Simulation summary

Within r2SCAN meta-GGA, Pt7InGe2 (I4/mmm) is found to have a shear modulus of 57 GPa and a Young's modulus of 158 GPa. Within r2SCAN meta-GGA, ScNi3Pt4 (I4/mmm, #139) is found to have a volume of 14.0 Å³/atom.